{"compound": "InS", "system": "sheet", "method": "PBE", "IP [eV]": 6.34}